Q: What does LDA give for Sc2PN (P4/mmm) (remark: doubtful: the cell and its end members may not have kept one structure)?
A: The energy of mixing ΔE_mix (reference states: ScN and ScP, both in space group Fm-3m) is 410.4 meV per atom.